DFT results

RPBE run on F diffusion along the coincidence interface of Ru(0001) with Ti-terminated TiN(111), matched at 16:13 surface cells, rotated by 13.9°, TiN strained by 0.3% and 0.3% (remark: the same calculation in r2SCAN missed its lab check; an idealized interface) finished: substitutional F energy relative to the most stable F site there = 0.62 eV, relative stability of the F_Ru–V_Ru pair (energy above the most stable F state there) = 1.05 eV, E(F_i) − E(most stable F state there) = 0.00 eV
PBEsol run on diffusion of F atoms along the Σ5 (210) symmetric tilt grain boundary ([001] tilt axis) in bcc W (remark: the same calculation in r2SCAN missed its lab check) finished: substitutional F energy relative to the most stable F site there = 0.00 eV, E(F_i) − E(most stable F state there) = 0.20 eV
r2SCAN run on interfacial diffusion of F at the Rh(111)/TaN(0001) coincidence interface with N-terminated WC-type TaN, 16:13 heterointerface supercell, azimuthal angle 13.9°, misfit strain of 1.5% and 1.5% accommodated in TaN (remark: this method missed its lab check; an idealized interface) finished: substitutional F energy relative to the most stable F site there = 0.10 eV, relative stability of the F_Rh–V_Rh pair (energy above the most stable F state there) = 0.00 eV
r2SCAN run on fluorine diffusion along the Σ=5 (001) twist boundary of face-centred cubic Rh (remark: this method missed its lab check) finished: substitutional F energy relative to the most stable F site there = 0.00 eV, relative stability of the F_Rh–V_Rh pair (energy above the most stable F state there) = 0.67 eV, E(F_i) − E(most stable F state there) = 0.63 eV
RPBE run on F diffusion along the coincidence interface of Mo(110) with Si-terminated 3C-SiC(111), 6:5 heterointerface supercell, azimuthal angle 19.5°, misfit strain of 2.3% and 0.2% accommodated in SiC (remark: the same calculation in r2SCAN missed its lab check; an idealized interface) finished: substitutional F energy relative to the most stable F site there = 0.13 eV, E(F_i) − E(most stable F state there) = 0.00 eV
r2SCAN run on F diffusion along the coincidence interface of Cu(111) with Si-terminated 3C-SiC(111), matched at 13:9 surface cells, rotated by 13.9°, SiC strained by -1.4% and -1.4% (remark: this method missed its lab check; an idealized interface) finished: substitutional F energy relative to the most stable F site there = 0.00 eV, relative stability of the F_Cu–V_Cu pair (energy above the most stable F state there) = 0.39 eV, E(F_i) − E(most stable F state there) = 1.01 eV
r2SCAN run on F diffusion along the coincidence interface of Rh(111) with bcc Ta(110), near-coincidence match 6:5, rotated through 19.5°, Ta layer strained in plane by -0.4% and -2.4% (remark: this method missed its lab check; an idealized interface) finished: substitutional F energy relative to the most stable F site there = 0.00 eV